DFT results

Within DFT-r2SCAN, RhLa3O6 (R-3) is found to have an average volume per atom of 16 Å3/atom. the (001) NiSeO4 surface (Cmcm) (top layer half a layer of Ni, then O, from the bulk band edges) was studied in r²SCAN+U, where its E_vac − E_CBM equals 3.8 eV. N on Te's site in YAgTe2 (P-421m) (in the growth that favours it most) was studied in r²SCAN+rVV10 with HSE06 band edges, where its defect formation energy at mid-gap equals 1.77 eV. the (001) C2H8Cl2CuN4 surface (C2/c) (top layer H (out of H3N), then half a layer of H, half a layer of C2H4, half a layer of H, CN, Cl, H2N (out of H3N) and HN) was studied in r²SCAN+rVV10, where its site-projected magnetic moment of the outermost Cu atoms equals 0.55 μ_B. Within r²SCAN+rVV10, ScHBrCl (P63mc) is found to have an E_exfol of 15.0 meV/Å², an E_exf of 40 meV/atom, a vacuum level difference between the two sides of the monolayer of 0.24 eV, a layer thickness between outermost atomic planes of 3.53 Å and a monolayer strain on release from the crystal of 0.0 %. Vanadium at the Ti position in Sn2TiO4 (P42/mbc) was studied in r²SCAN with HSE06 band edges, where its ZPL of the conduction-band-to-defect transition (initial charge state 0) equals 1.06 eV, its E_rel (e⁻ capture at q = 0) equals 0.65 eV, its average vibrational quantum for electron capture by a centre of charge 0 equals 65 meV, its HR factor S, lower limit (e⁻ capture, charge state 0) equals 10.0 and its classical barrier for electron capture by multiphonon emission at a center of charge 0 equals 0.07 eV. An O self-interstitial in K2Zn(H2P2O7)2·2H2O (P-1) was studied in DFT-HSE06, where its transition level ε(2+/+) measured from the VBM equals 0.95 eV, its transition level ε(2+/+) measured down from the CBM equals 6.19 eV, its transition level ε(+/0) measured from the VBM equals 1.99 eV, its transition level ε(+/0) measured down from the CBM equals 5.14 eV, its transition level ε(0/-) measured from the VBM equals 3.22 eV and its transition level ε(0/-) measured down from the CBM equals 3.91 eV. the (0001) Ba3As2O8 surface (R-3m) (top layer Ba, then 3 O, from the bulk band edges) was studied in DFT-HSE06, where its E_vac − E_CBM equals -0.6 eV.